We ran LAK on CdSiN2 [I-4m2, #119] and found that its computed minimum direct energy gap is 1.034 eV.
When LaOsGe3 [I4mm, #107] is calculated with optB88-vdW+U, the atomic volume is 20.8 Å3/atom.
We ran r²SCAN on HfNbTa2Ge2 [Cmcm, #63] and found that its atomic volume is 17.7 Å3/atom.
We ran MACE-MPA-0 (machine-learned potential) on PtCuAg2 [P4mm, #99] (remark: without LO-TO splitting) and found that its maximum zone-center phonon frequency (no LO-TO splitting) is 191 cm^-1.
When Zr2ZnAl [I4/mmm, #139] is calculated with TM, the ΔE_f is -0.36 eV/atom.
When TlNbO4 [Pnc2, #30] (using the InNbO4 cell parameters) is calculated with r2SCAN+D3(BJ)-ATM (remark: without LO-TO splitting), the maximum zone-center phonon frequency (no LO-TO splitting) is 854 cm^-1.
When YPt4In [F-43m, #216] is calculated with r²SCAN, the ΔE_f is -0.88 eV/atom.
We ran PET-MAD-S 1.6 (machine-learned potential) on Ge2HfN4 [R3m, #160] and found that its directionally averaged lattice thermal conductivity κ_L at 300 K is 6.986 W m⁻¹ K⁻¹, its lattice thermal conductivity perpendicular to the c axis at 300 K is 6.175 W m⁻¹ K⁻¹, its lattice thermal conductivity κ_L along c at 300 K is 8.607 W m⁻¹ K⁻¹ and its Tr(κ_L)/3 at 300 K with zero isotopic mass variance is 7.050 W m⁻¹ K⁻¹.
When La2Ge2Se [R-3m] is calculated with PET-OMAD-S (machine-learned potential), the atomic volume is 25.2 Å3/atom.
When L21 HfRu2Sn is calculated with PBEsol+DMFT, the largest lasting magnetic moment of any d shell in the paramagnetic regime is 0.000 μ_B, the largest instantaneous d-shell moment m_inst is 1.427 μ_B and the mass enhancement m*/m is 1.148.
When TiTaCoAl5 [P4/mmm, #123] is calculated with r²SCAN (remark: not the ground state), the net magnetic moment μ is 0.43 μB per atom.
We ran r²SCAN on Ag2Al2STeSe2 [C2, #5] (+0.5% (001) biaxial strain) and found that its lowest zone-center optical phonon frequency (negative if imaginary) is 29.31 cm^-1, its mean clamped-ion dielectric constant is 6.289 and its direction-averaged n(0) is 2.508.